DFT results

orthorhombic PtCoCuS4 [Imma, No. 74]
functional: HSE06+SOC
thermopower S (undoped, T = 600 K): -583 μV/K
thermopower S (undoped, T = 900 K): -391 μV/K

YCoIrSi2 [I-4m2], 193Ir Mössbauer spectrum
functional: r²SCAN
nuclear quadrupole splitting of Ir: -0.52 mm/s
V_zz at the Ir nucleus: -3.36 ×10²¹ V/m²
electric field gradient asymmetry η at the iridium nucleus: 0.00

orthorhombic Cr2Sr3O7 [Cmce, No. 64]
functional: r2SCAN+U
largest local spin moment inside an integration sphere: 1.63 μB

Ta2GaC(0001) [P6_3/mmc]/Ni3Sn4(100) [C2/m] interface
functional: r2SCAN+rVV10
interfacial work of separation: 3.59 J/m^2
contact potential difference (CPD): 0.64 eV

rhombohedral ZrNbP3O12 [R3c, No. 161], absolute temperature 300 K
functional: r²SCAN
κ_L ∥ a (within one 100 nm grain): 1.6 W/mK
b-axis κ_ph within one 100 nm crystallite: 1.6 W/mK
single-grain lattice thermal conductivity κ_l (c axis, 100 nm grain): 1.4 W/mK

Ni2VSn [C2/m]
functional: r2SCAN+SOC
orbital magnetic moment of vanadium with spins along the b axis: -0.004 μB
orbital moment of V with magnetisation in the [−0.31 0 1] direction: 0.002 μB

orthorhombic MnB2 [Pmmn, No. 59]
functional: r2SCAN+SOC
magnetic anisotropy energy density: 0.17 MJ/m³
E_MAE: 0.024 meV per magnetic atom

HfGa2-type Al2Ti, Al and Ti on each other's sites, charge: 0
functional: r²SCAN
ΔE for site exchange of a nearby atom pair: 1.73 eV